compound & system & method & effective coordination of Er atoms & average first-shell bond length of Er [Å] & effective coordination of Zr atoms & average first-shell bond length of Zr [Å] & effective coordination of O atoms & average first-shell bond length of O [Å] \\
\hline
antipolar orthorhombic Pbca ZrO2 with an erbium cation fraction of 6.25% and a compensating oxygen-vacancy concentration of 1.56% of O sites & film constrained in plane to the (001) net of the polar phase, biaxially strained by +2%, own lowest-energy orientation, alloy modeled by one Zr30Er2O63 SQS & r²SCAN+rVV10 & 6.4 & 2.264 & 6.7 & 2.159 & 3.4 & 2.162 \\